compound; space group; case; measured; method; remark; effective mass of electrons [m₀]
Ga2GeSiO7; Cm; -; -; PBEsol; -; 0.32
SnGeSi2O8; P1; (001)-plane biaxial strain: +1.2%; -; PBEsol; -; 0.63
LuTlPI; R3m; -; -; PBEsol; -; 0.58
Sb2O5; P21/c; -1.6% biaxial strain in the (100) plane; -; r2SCAN; -; 0.25
SnSi5; P3m1; -; -; r2SCAN; doubtful: the gap is so narrow that the bands may be inverted; 0.29
Ba4HfZrTi2O12; Amm2; +2% biaxial strain in the (100) plane, other dimensions held; -; PBE; -; 0.81
tantalum(V) nitride; Imm2; (001)-plane biaxial strain: -1.5%; -; GLLB-SC; -; 1.27
Sb4S3Se3; P21/m; -1% biaxial strain in the (001) plane; -; PBE+D3(BJ); -; 0.38
Pb3HfTi2S9; Cmmm; -; -; r2SCAN; doubtful: the gap is so narrow that the bands may be inverted; 0.34
WMoSe2Te2; P3m1; uniaxial ε_[11-20] = +1.5%, ε⊥ = 0; -; rev-vdW-DF2; doubtful; 0.57
rock-salt potassium bromide; -; at p = 4 GPa; KBr (Fm-3m) at ambient pressure: electron mass 0.7 m_e (polaron, cyclotron resonance); r2SCAN; -; 0.36
magnesium germanium nitride; P3m1; -; -; PBEsol; doubtful: the gap is so narrow that the bands may be inverted; 0.10